First-principles data

| formula | case | functional | maximum bond angle θ(H-Al-P) [degrees] |
|---|---|---|---|
| gaseous AlH3(PH3)⁺ | doublet, cation of: trihydrido(phosphine)aluminium | ωB97X-D3(BJ) | 119 |